First-principles data

| Formula | Symmetry | Case | Functional | Remark | Energy of formation [eV] |
|---|---|---|---|---|---|
| Sr5Ga2Sn | Fmmm | neutral Ga vacancy, 32-atom cell, from the pure elements | DFT (LDA) | doubtful: it includes the strain energy of another functional's geometry | 1.33 |
| V5Al2C3 | R-3m | neutral Al vacancy, 40-atom cell, from the pure elements | DFT-PBEsol | - | 3.08 |